HSE run on a Si vacancy with added 4 H near the interface of Si3N4 on Si(001), 3.8 Å into the Si from interface 1 (remark: one site in one model; includes a wider rearrangement of the stack; not checked against measurements) finished: binding energy (positive if bound) relative to 4 separate atoms of interstitial H 8.5 Å into the Si (Fermi level at the VBM of Si) = 5.57 eV